Q: What does r2SCAN+rVV10 give for a Cl atom (in BCl2; bonded to B, and to Ga of the surface) of reacted BCl3 (split into BCl2 (on Ga and O) and Cl (on Ga)) on pristine β-Ga₂O₃(010) (coverage 0.73 per nm²) (remark: the surface is metastable, as it has a lower form; other products may be lower)?
A: The interatomic distance between bonded Cl and B atoms is 1.99 Å, the distance from adsorbate Cl to the bonded surface Ga atom is 2.35 Å and the height relative to the topmost heavy atom of the surface before adsorption is 1.7 Å.